Computed values

r²SCAN run on amorphous InGaZnO₄, O atom (bonded to 1 In and 2 Ga; 3.19 Å from the defect) at interstitial H (charge +1; as a hydroxyl; nearest metals Ga at 2.4 Å, Ga at 2.6 Å, In at 2.7 Å, In at 2.8 Å and In at 2.8 Å) (remark: such values missed their lab check; a learned potential made the glass; the sign means little, as η is near 1) finished: ¹⁷O quadrupole coupling constant (C_Q) = -3.97 MHz, quadrupolar asymmetry parameter ηQ = 0.91